First-principles data

Crystal  Symmetry  System  Method  Remark  Work function [eV]
Ag<sub>3</sub>AuBa<sub>3</sub>  -  (100)-oriented slab, thickness: approx. 11 Å, indexing: ordered cell, substitution: Cu for outermost Ag  PBEsol  -  2.37
tetragonal Cd<sub>2</sub>SrGe<sub>2</sub> (100) surface  I4/mmm  film thickness 8.9 Å  HSE06  -  3.32
Si3C2Ge  Cm  (010) surface, 9.3 Å film  PBEsol  -  4.61
orthorhombic ZnMg<sub>2</sub>Si (010) surface  Amm2  film thickness 5.8 Å  WC  -  3.71
orthorhombic AlCo<sub>2</sub>Zr<sub>2</sub> (010) surface  Immm  film thickness 13.0 Å  r²SCAN+rVV10  -  4.26
hexagonal ZnTi<sub>6</sub>As<sub>2</sub> (10-10) surface  P-62m  film thickness 11.9 Å  r2SCAN  -  3.82
tetragonal Ru<sub>5</sub>CrSi<sub>4</sub> (110) surface  P4/mmm  film thickness 8.2 Å  PBEsol  not the ground state  4.94
In<sub>2</sub>Ti<sub>3</sub>  -  (10-11)-oriented slab, roughly 8 Å in thickness, corresponding to a {411} face of the cubic parent  LDA  -  4.34
trigonal WV<sub>2</sub> (10-10) surface  P-3m1  film thickness 7.3 Å  r²SCAN+D3(BJ)  -  3.87
NbRu4CuAl4  Amm2  (010) surface, 8.4 Å film  HSE06  -  4.74
trigonal Ga<sub>2</sub>Cu<sub>2</sub>MgSr (11-20) surface  P-3m1  film thickness 8.5 Å  PBEsol  -  3.74
GeSiCSn  Pmm2  (010) surface, 13.2 Å film  HSE06  -  4.16
tetragonal MnNb<sub>2</sub>Si<sub>2</sub> (100) surface  P4/mbm  film thickness 9.5 Å  PBEsol  not the ground state  4.19
tetragonal MnBaP (100) surface  P4/nmm  film thickness 7.5 Å  HSE03  doubtful  2.83
Co2AlSi2  P-3m1  (10-10) surface, 13.5 Å film  PBEsol  -  4.83
tetragonal Y<sub>4</sub>SiAs<sub>2</sub>Se (100) surface  I-4m2  film thickness 8.6 Å  r2SCAN  -  3.67